Computed values

HSE06 run on AuIn₂Cu₂Sb (space group R3̄m) (remark: doubtful: it includes the strain energy of another functional's geometry) finished: E_form = -0.08 eV per atom
PET-OMat-S (machine-learned potential) run on CuHg₂GaTeSe₂S (space group P1) finished: arithmetic mean of the Voigt and Reuss shear moduli = 18.76 GPa, VRH-averaged elastic modulus E = 49.77 GPa, highest zone-center phonon frequency of the computed cell = 270.4 1/cm, E_mix (ref. CuHg₂GaTe₃S and CuHg₂GaSe₃S, both Cm) = 7.532 meV/atom, νH = 0.327, longitudinal sound velocity vl (polycrystalline) = 3.327 km/s